First-principles data

HSE03 predicts that the (100) facet of AsClNbO₅Rb [P4/nmm] (thickness t = 10.0 Å) (remark: doubtful: it includes the strain energy of another functional's geometry) has an E_surf of 0.46 J m⁻².